First-principles data

compound; space group; case; method; remark; result; observed
B2 Ba2 O6 Sr1; R3̄m; Pb_Sr defect, 1 in 4; PBEsol0; -; "calculated largest energy gap near the Fermi level 5.439 eV; calculated HOMO-LUMO energy gap ΔEHL 5.439 eV"; -
CuAu-type CuInS₂; -; Ni_In defect, 1 in 8; HSE06 hybrid DFT; doubtful: the moment doesn't fit the electron count, so bands are partly filled on this k-mesh; "calculated largest energy gap near the Fermi level 1.125 eV; calculated HOMO-LUMO energy gap ΔEHL 0.000 eV; total spin magnetic moment of the cell 1.25 Bohr magnetons; maximum atom-resolved spin moment 1.440 Bohr magnetons"; undoped CuInS2 (chalcopyrite, I-42d): band gap = 1.5 eV
Pb1 S4 Tl2 Zr1; C2/c; Hᵢ⁰ defect, 32-atom cell; DFT (PBEsol); -; "calculated largest energy gap near the Fermi level 0.703 eV; calculated HOMO-LUMO energy gap ΔEHL 0.000 eV"; -
Ge1 Hf1 Na2 Se4; P2/m; -; HSE06 hybrid DFT; -; "calculated largest energy gap near the Fermi level 0.908 eV; calculated HOMO-LUMO energy gap ΔEHL 0.908 eV"; -
Ag1 Br3 Mn1; C2/m; Hg_Ag defect, 16.7% Hg; TPSSh; -; "calculated largest energy gap near the Fermi level 1.044 eV; calculated HOMO-LUMO energy gap ΔEHL 0.749 eV; total spin magnetic moment of the cell 29 Bohr magnetons; maximum atom-resolved spin moment 4.506 Bohr magnetons"; -
As3 Ga4 In1 P2; I4̄m2; -; DFT (PBEsol); -; "calculated largest energy gap near the Fermi level 0.592 eV; calculated HOMO-LUMO energy gap ΔEHL 0.592 eV"; -
Na1 O2 Tl1; P6₃/mmc; -; HSE06 hybrid DFT; -; "calculated largest energy gap near the Fermi level 1.829 eV; calculated HOMO-LUMO energy gap ΔEHL 1.829 eV"; -
Fr2 Ge1 P2; Ibam; V_P⁰ defect, 30-atom cell; CAM-B3LYP; -; "calculated largest energy gap near the Fermi level 3.294 eV; calculated HOMO-LUMO energy gap ΔEHL 3.294 eV; total spin magnetic moment of the cell 1 Bohr magnetons; maximum atom-resolved spin moment 0.211 Bohr magnetons"; -
M'-LuTaO₄; P2/c; substitutional vanadium impurity at the tantalum site, 1 in 4; mTASK; -; "calculated largest energy gap near the Fermi level 3.087 eV; calculated HOMO-LUMO energy gap ΔEHL 3.087 eV"; -
Cd3 Hg2 S8 Zn3; P3m1; V_S⁰ defect (site 6 of 8), 48-atom cell; HSE06 hybrid DFT; -; "calculated largest energy gap near the Fermi level 1.417 eV; calculated HOMO-LUMO energy gap ΔEHL 1.417 eV"; -
Ca1 Cl6 Ge1 Na2; R3; I_Cl defect (site 1 of 2), 1 in 24; HSE06 hybrid DFT; -; "calculated largest energy gap near the Fermi level 4.700 eV; calculated HOMO-LUMO energy gap ΔEHL 4.700 eV"; -
O6 Sc2 V1 Zn1; P1; Vac_Sc⁰ defect (site 1 of 2), 30-atom cell; DFT (PBEsol); -; "calculated largest energy gap near the Fermi level 2.070 eV; calculated HOMO-LUMO energy gap ΔEHL 2.070 eV"; -